crystal & case & functional & remark & result \\
\hline
gaseous CH3CHCHN(CH3)CH3 & 10 Pa in 100 Pa of N2 & unimolecular rate theory on r2SCAN-D4//PBE0-D3(BJ) & the same calculation in ωB97M-V missed its lab check on main-group rates; faster routes may be missing & log10 of an upper bound on the total one-step unimolecular decomposition rate in s⁻¹ (100 °C) -14.2; log10 of an upper bound on the total one-step unimolecular decomposition rate in s⁻¹ (200 °C) -7.2; log10 of an upper bound on the total one-step unimolecular decomposition rate in s⁻¹ (300 °C) -2.7; log10 of an upper bound on the total one-step unimolecular decomposition rate in s⁻¹ (400 °C) 0.5; temperature at which an upper bound on the total one-step unimolecular decomposition rate reaches 0.01 s⁻¹ 320 °C \\
gaseous CH3CH2I & at 10 Pa with 100 Pa N2 as the bath gas & unimolecular rate theory on r2SCAN-D4//PBE0-D3(BJ) & the same calculation in ωB97M-V missed its lab check on main-group rates & log10 of an upper bound on the total one-step unimolecular decomposition rate in s⁻¹ (100 °C) -13.9; log10 of an upper bound on the total one-step unimolecular decomposition rate in s⁻¹ (200 °C) -8.0; log10 of an upper bound on the total one-step unimolecular decomposition rate in s⁻¹ (300 °C) -4.2; log10 of an upper bound on the total one-step unimolecular decomposition rate in s⁻¹ (400 °C) -1.5; temperature at which an upper bound on the total one-step unimolecular decomposition rate reaches 0.01 s⁻¹ 380 °C \\
gaseous MoCl5 & at 10 Pa with 100 Pa N2 as the bath gas & unimolecular rate theory on PBE0-D3(BJ) & the same calculation in ωB97M-V missed its lab check on main-group rates & log10 of an upper bound on the total one-step unimolecular decomposition rate in s⁻¹ (100 °C) -8.6; log10 of an upper bound on the total one-step unimolecular decomposition rate in s⁻¹ (200 °C) -3.7; log10 of an upper bound on the total one-step unimolecular decomposition rate in s⁻¹ (300 °C) -0.8; log10 of an upper bound on the total one-step unimolecular decomposition rate in s⁻¹ (400 °C) 1.1; temperature at which an upper bound on the total one-step unimolecular decomposition rate reaches 0.01 s⁻¹ 250 °C \\
gaseous SiClF3 & 10 Pa in 100 Pa of N2 & unimolecular rate theory on r2SCAN-D4//PBE0-D3(BJ) & the same calculation in ωB97M-V missed its lab check on main-group rates & log10 of an upper bound on the total one-step unimolecular decomposition rate in s⁻¹ (100 °C) -50.2; log10 of an upper bound on the total one-step unimolecular decomposition rate in s⁻¹ (200 °C) -36.3; log10 of an upper bound on the total one-step unimolecular decomposition rate in s⁻¹ (300 °C) -27.3; log10 of an upper bound on the total one-step unimolecular decomposition rate in s⁻¹ (400 °C) -21.1 \\
gaseous SiBr2 & 10 Pa in 100 Pa of N2 & unimolecular rate theory on CCSD(T)//PBE0-D3(BJ) & the same calculation in ωB97M-V missed its lab check on main-group rates & log10 of an upper bound on the total one-step unimolecular decomposition rate in s⁻¹ (100 °C) -39.2; log10 of an upper bound on the total one-step unimolecular decomposition rate in s⁻¹ (200 °C) -28.9; log10 of an upper bound on the total one-step unimolecular decomposition rate in s⁻¹ (300 °C) -22.2; log10 of an upper bound on the total one-step unimolecular decomposition rate in s⁻¹ (400 °C) -17.6 \\
gaseous CH3CH2CH2CH3 & at 10 Pa with 100 Pa N2 as the bath gas & unimolecular rate theory on r2SCAN-D4//PBE0-D3(BJ) & the same calculation in ωB97M-V missed its lab check on main-group rates; faster routes may be missing & log10 of an upper bound on the total one-step unimolecular decomposition rate in s⁻¹ (100 °C) -24.9; log10 of an upper bound on the total one-step unimolecular decomposition rate in s⁻¹ (200 °C) -15.3; log10 of an upper bound on the total one-step unimolecular decomposition rate in s⁻¹ (300 °C) -9.0; log10 of an upper bound on the total one-step unimolecular decomposition rate in s⁻¹ (400 °C) -4.7; temperature at which an upper bound on the total one-step unimolecular decomposition rate reaches 0.01 s⁻¹ 490 °C \\
gaseous AlH(CH3)F & at 10 Pa with 100 Pa N2 as the bath gas & unimolecular rate theory on ωB97M-V//PBE0-D3(BJ) & this method missed its lab check on main-group rates & log10 of an upper bound on the total one-step unimolecular decomposition rate in s⁻¹ (100 °C) -32.0; log10 of an upper bound on the total one-step unimolecular decomposition rate in s⁻¹ (200 °C) -22.0; log10 of an upper bound on the total one-step unimolecular decomposition rate in s⁻¹ (300 °C) -15.4; log10 of an upper bound on the total one-step unimolecular decomposition rate in s⁻¹ (400 °C) -10.8; temperature at which an upper bound on the total one-step unimolecular decomposition rate reaches 0.01 s⁻¹ 760 °C \\
gaseous CH3NC(CH3)NCH2 & 10 Pa in 100 Pa of N2 & unimolecular rate theory on ωB97M(2)//PBE0-D3(BJ) & the same calculation in ωB97M-V missed its lab check on main-group rates; faster routes may be missing & log10 of an upper bound on the total one-step unimolecular decomposition rate in s⁻¹ (100 °C) -24.9; log10 of an upper bound on the total one-step unimolecular decomposition rate in s⁻¹ (200 °C) -15.5; log10 of an upper bound on the total one-step unimolecular decomposition rate in s⁻¹ (300 °C) -9.4; log10 of an upper bound on the total one-step unimolecular decomposition rate in s⁻¹ (400 °C) -5.1; temperature at which an upper bound on the total one-step unimolecular decomposition rate reaches 0.01 s⁻¹ 500 °C \\
gaseous Al(CH3)2Cl & 10 Pa in 100 Pa of N2 & unimolecular rate theory on CCSD(T)//PBE0-D3(BJ) & the same calculation in ωB97M-V missed its lab check on main-group rates; faster routes may be missing & log10 of an upper bound on the total one-step unimolecular decomposition rate in s⁻¹ (100 °C) -32.6; log10 of an upper bound on the total one-step unimolecular decomposition rate in s⁻¹ (200 °C) -20.6; log10 of an upper bound on the total one-step unimolecular decomposition rate in s⁻¹ (300 °C) -13.8; log10 of an upper bound on the total one-step unimolecular decomposition rate in s⁻¹ (400 °C) -9.1; temperature at which an upper bound on the total one-step unimolecular decomposition rate reaches 0.01 s⁻¹ 645 °C \\
gaseous NbI4 & 10 Pa in 100 Pa of N2 & unimolecular rate theory on ωB97M-V//PBE0-D3(BJ) & this method missed its lab check on main-group rates; unsure, as CCSD(T) disagrees & log10 of an upper bound on the total one-step unimolecular decomposition rate in s⁻¹ (100 °C) -17.8; log10 of an upper bound on the total one-step unimolecular decomposition rate in s⁻¹ (200 °C) -11.1; log10 of an upper bound on the total one-step unimolecular decomposition rate in s⁻¹ (300 °C) -6.9; log10 of an upper bound on the total one-step unimolecular decomposition rate in s⁻¹ (400 °C) -4.1; temperature at which an upper bound on the total one-step unimolecular decomposition rate reaches 0.01 s⁻¹ 505 °C \\
gaseous Cu(P(CH3)3)(acac) & 10 Pa in 100 Pa of N2, acac: acetylacetonate & unimolecular rate theory on ωB97M-V//PBE0-D3(BJ) & this method missed its lab check on main-group rates & log10 of an upper bound on the total one-step unimolecular decomposition rate in s⁻¹ (100 °C) -5.6; log10 of an upper bound on the total one-step unimolecular decomposition rate in s⁻¹ (200 °C) -0.7; log10 of an upper bound on the total one-step unimolecular decomposition rate in s⁻¹ (300 °C) 2.6; log10 of an upper bound on the total one-step unimolecular decomposition rate in s⁻¹ (400 °C) 4.8; temperature at which an upper bound on the total one-step unimolecular decomposition rate reaches 0.01 s⁻¹ 170 °C \\
gaseous CH3C(CH3)2CH3 & at 10 Pa with 100 Pa N2 as the bath gas & unimolecular rate theory on CCSD(T)//PBE0-D3(BJ) & the same calculation in ωB97M-V missed its lab check on main-group rates & log10 of an upper bound on the total one-step unimolecular decomposition rate in s⁻¹ (100 °C) -30.5; log10 of an upper bound on the total one-step unimolecular decomposition rate in s⁻¹ (200 °C) -19.7; log10 of an upper bound on the total one-step unimolecular decomposition rate in s⁻¹ (300 °C) -12.7; log10 of an upper bound on the total one-step unimolecular decomposition rate in s⁻¹ (400 °C) -7.7; temperature at which an upper bound on the total one-step unimolecular decomposition rate reaches 0.01 s⁻¹ 575 °C \\
gaseous Ir(EtCp)(CO)2 & at 10 Pa with 100 Pa N2 as the bath gas & unimolecular rate theory on ωB97M(2)//PBE0-D3(BJ) & the same calculation in ωB97M-V missed its lab check on main-group rates; the fastest channel needs a change of spin, so may be far slower; a ground state's spin is unsure & log10 of an upper bound on the total one-step unimolecular decomposition rate in s⁻¹ (100 °C) -22.4; log10 of an upper bound on the total one-step unimolecular decomposition rate in s⁻¹ (200 °C) -13.7; log10 of an upper bound on the total one-step unimolecular decomposition rate in s⁻¹ (300 °C) -8.0; log10 of an upper bound on the total one-step unimolecular decomposition rate in s⁻¹ (400 °C) -4.0; temperature at which an upper bound on the total one-step unimolecular decomposition rate reaches 0.01 s⁻¹ 465 °C \\
gaseous HfBr3 & 10 Pa in 100 Pa of N2 & unimolecular rate theory on PBE0-D3(BJ) & the same calculation in ωB97M-V missed its lab check on main-group rates & log10 of an upper bound on the total one-step unimolecular decomposition rate in s⁻¹ (100 °C) -46.5; log10 of an upper bound on the total one-step unimolecular decomposition rate in s⁻¹ (200 °C) -33.9; log10 of an upper bound on the total one-step unimolecular decomposition rate in s⁻¹ (300 °C) -25.8; log10 of an upper bound on the total one-step unimolecular decomposition rate in s⁻¹ (400 °C) -20.2 \\
gaseous Al(CH2CHCH2)(CH3)2 & 10 Pa in 100 Pa of N2 & unimolecular rate theory on CCSD(T)//PBE0-D3(BJ) & the same calculation in ωB97M-V missed its lab check on main-group rates & log10 of an upper bound on the total one-step unimolecular decomposition rate in s⁻¹ (100 °C) -13.4; log10 of an upper bound on the total one-step unimolecular decomposition rate in s⁻¹ (200 °C) -7.8; log10 of an upper bound on the total one-step unimolecular decomposition rate in s⁻¹ (300 °C) -4.1; log10 of an upper bound on the total one-step unimolecular decomposition rate in s⁻¹ (400 °C) -1.5; temperature at which an upper bound on the total one-step unimolecular decomposition rate reaches 0.01 s⁻¹ 380 °C \\
gaseous CuO & 10 Pa in 100 Pa of N2 & unimolecular rate theory on r2SCAN-D4//PBE0-D3(BJ) & the same calculation in ωB97M-V missed its lab check on main-group rates & log10 of an upper bound on the total one-step unimolecular decomposition rate in s⁻¹ (100 °C) -37.1; log10 of an upper bound on the total one-step unimolecular decomposition rate in s⁻¹ (200 °C) -27.8; log10 of an upper bound on the total one-step unimolecular decomposition rate in s⁻¹ (300 °C) -21.8; log10 of an upper bound on the total one-step unimolecular decomposition rate in s⁻¹ (400 °C) -17.6 \\
gaseous SiH3N(C(CH3)(NCH3))(CH3) & 10 Pa in 100 Pa of N2 & unimolecular rate theory on r2SCAN-D4//PBE0-D3(BJ) & the same calculation in ωB97M-V missed its lab check on main-group rates; faster routes may be missing & log10 of an upper bound on the total one-step unimolecular decomposition rate in s⁻¹ (100 °C) -16.6; log10 of an upper bound on the total one-step unimolecular decomposition rate in s⁻¹ (200 °C) -10.2; log10 of an upper bound on the total one-step unimolecular decomposition rate in s⁻¹ (300 °C) -6.1; log10 of an upper bound on the total one-step unimolecular decomposition rate in s⁻¹ (400 °C) -3.1; temperature at which an upper bound on the total one-step unimolecular decomposition rate reaches 0.01 s⁻¹ 440 °C \\
gaseous MoOF & at 10 Pa with 100 Pa N2 as the bath gas & unimolecular rate theory on r2SCAN-D4//PBE0-D3(BJ) & the same calculation in ωB97M-V missed its lab check on main-group rates & log10 of an upper bound on the total one-step unimolecular decomposition rate in s⁻¹ (100 °C) -71.4; log10 of an upper bound on the total one-step unimolecular decomposition rate in s⁻¹ (200 °C) -54.3; log10 of an upper bound on the total one-step unimolecular decomposition rate in s⁻¹ (300 °C) -43.1; log10 of an upper bound on the total one-step unimolecular decomposition rate in s⁻¹ (400 °C) -35.3 \\
gaseous CH3NCHC(CH2)OH & 10 Pa in 100 Pa of N2 & unimolecular rate theory on ωB97M-V//PBE0-D3(BJ) & this method missed its lab check on main-group rates; faster routes may be missing & log10 of an upper bound on the total one-step unimolecular decomposition rate in s⁻¹ (100 °C) -27.9; log10 of an upper bound on the total one-step unimolecular decomposition rate in s⁻¹ (200 °C) -18.0; log10 of an upper bound on the total one-step unimolecular decomposition rate in s⁻¹ (300 °C) -11.5; log10 of an upper bound on the total one-step unimolecular decomposition rate in s⁻¹ (400 °C) -6.9; temperature at which an upper bound on the total one-step unimolecular decomposition rate reaches 0.01 s⁻¹ 560 °C \\
gaseous Co(acac)3 & 10 Pa in 100 Pa of N2, acac: acetylacetonate & unimolecular rate theory on PBE0-D3(BJ) & the same calculation in ωB97M-V missed its lab check on main-group rates; the fastest channel needs a change of spin, so may be far slower & log10 of an upper bound on the total one-step unimolecular decomposition rate in s⁻¹ (100 °C) 1.9; log10 of an upper bound on the total one-step unimolecular decomposition rate in s⁻¹ (200 °C) 6.1; log10 of an upper bound on the total one-step unimolecular decomposition rate in s⁻¹ (300 °C) 6.8; log10 of an upper bound on the total one-step unimolecular decomposition rate in s⁻¹ (400 °C) 6.8; temperature at which an upper bound on the total one-step unimolecular decomposition rate reaches 0.01 s⁻¹ 45 °C \\
gaseous CH3CHCH2 & at 10 Pa with 100 Pa N2 as the bath gas & unimolecular rate theory on r2SCAN-D4//PBE0-D3(BJ) & the same calculation in ωB97M-V missed its lab check on main-group rates; faster routes may be missing & log10 of an upper bound on the total one-step unimolecular decomposition rate in s⁻¹ (100 °C) -31.0; log10 of an upper bound on the total one-step unimolecular decomposition rate in s⁻¹ (200 °C) -21.0; log10 of an upper bound on the total one-step unimolecular decomposition rate in s⁻¹ (300 °C) -14.5; log10 of an upper bound on the total one-step unimolecular decomposition rate in s⁻¹ (400 °C) -9.9; temperature at which an upper bound on the total one-step unimolecular decomposition rate reaches 0.01 s⁻¹ 695 °C \\
gaseous NHCHCHNH & at 10 Pa with 100 Pa N2 as the bath gas & unimolecular rate theory on CCSD(T)//PBE0-D3(BJ) & the same calculation in ωB97M-V missed its lab check on main-group rates; faster routes may be missing & log10 of an upper bound on the total one-step unimolecular decomposition rate in s⁻¹ (100 °C) -36.3; log10 of an upper bound on the total one-step unimolecular decomposition rate in s⁻¹ (200 °C) -25.0; log10 of an upper bound on the total one-step unimolecular decomposition rate in s⁻¹ (300 °C) -17.6; log10 of an upper bound on the total one-step unimolecular decomposition rate in s⁻¹ (400 °C) -12.5 \\
gaseous WCl5 & 10 Pa in 100 Pa of N2 & unimolecular rate theory on ωB97M(2)//PBE0-D3(BJ) & the same calculation in ωB97M-V missed its lab check on main-group rates; spin-orbit coupling is treated only roughly & log10 of an upper bound on the total one-step unimolecular decomposition rate in s⁻¹ (100 °C) -20.8; log10 of an upper bound on the total one-step unimolecular decomposition rate in s⁻¹ (200 °C) -12.9; log10 of an upper bound on the total one-step unimolecular decomposition rate in s⁻¹ (300 °C) -7.9; log10 of an upper bound on the total one-step unimolecular decomposition rate in s⁻¹ (400 °C) -4.4; temperature at which an upper bound on the total one-step unimolecular decomposition rate reaches 0.01 s⁻¹ 500 °C \\
gaseous AlCl & at 10 Pa with 100 Pa N2 as the bath gas & unimolecular rate theory on r2SCAN-D4//PBE0-D3(BJ) & the same calculation in ωB97M-V missed its lab check on main-group rates & log10 of an upper bound on the total one-step unimolecular decomposition rate in s⁻¹ (100 °C) -62.7; log10 of an upper bound on the total one-step unimolecular decomposition rate in s⁻¹ (200 °C) -48.0; log10 of an upper bound on the total one-step unimolecular decomposition rate in s⁻¹ (300 °C) -38.5; log10 of an upper bound on the total one-step unimolecular decomposition rate in s⁻¹ (400 °C) -31.8 \\